Calculated properties

We ran r2SCAN+rVV10 on a surface Al atom (bonded to 9 Al, and to Zr of the adsorbate; 0.1 Å above the adsorbate-free surface's top heavy atom; one of 2 alike) beside intact adsorbed Zr(NMe2)4 on bare Al(111) surface (adsorbate coverage of 0.91 per nm²) and found that its shortest Al-Al bond distance is 2.81 angstrom, its Al-Al bond length (max) is 2.86 angstrom and its r(Al_surf–Zr_ads) is 3.11 angstrom.